{"compound": "intermetallic CoAg7", "space_group": "#69", "method": "BEEF-vdW", "mean density of states in a window of roughly ±0.4 eV centred on E_F [states/eV per atom]": 0.456, "maximum local spin moment [Bohr magnetons]": 1.886}
{"compound": "ordered BaAl0.5Ga1.5O4", "space_group": "#1", "method": "PBEsol", "mean atomic volume [Å³/atom]": 15.4}
{"compound": "silver tin gallium fluoride AgSnGaF6", "space_group": "#149", "system": "(11-20) plane strained biaxially by -1%", "method": "SevenNet-0 (machine-learned potential)", "E_strained − E_unstrained [meV atom⁻¹]": 0.004, "mean in-plane normal stress in the tension-positive convention [GPa]": -0.038}
{"compound": "scandium indium nitride ScIn2N3", "space_group": "#71", "method": "TM", "electron band mass [m_0]": 0.13}
{"compound": "titanium ruthenium rhodium germanide TiRuRhGe", "space_group": "#216", "system": "constrained to the MnRuRhGe lattice", "method": "MACE-MPA-0 (machine-learned potential)", "remark": "without LO-TO splitting", "ω_max(Γ) [1/cm]": 228}
{"compound": "Pb2SnZnSe4", "space_group": "Pm", "method": "r2SCAN", "ΔE_f [eV atom⁻¹]": -0.55}
{"compound": "In3AlSb3As", "space_group": "Cm", "method": "HISS", "mean atomic volume [Å³/atom]": 31.2}
{"compound": "strontium zirconium lead oxide Sr4Zr3PbO12", "space_group": "#2", "method": "PBEsol", "B_0 [GPa]": 150}
{"compound": "ordered Mg0.8Zn0.2Te", "space_group": "#160", "method": "r2SCAN", "remark": "without LO-TO splitting", "ω_max(Γ) [1/cm]": 287}
{"compound": "cesium lanthanum molybdenum oxide CsLaMo2O8", "space_group": "#164", "method": "r2SCAN", "mean atomic volume [Å³/atom]": 22.8}
{"compound": "tantalum rhodium boride TaRh2B4", "space_group": "#71", "method": "r2SCAN", "mean atomic volume [Å³/atom]": 9.5}
{"compound": "intermetallic TaNbCu3Ag3", "space_group": "#99", "method": "PET-OMAD-S (machine-learned potential)", "ΔE_f [eV atom⁻¹]": 0.23}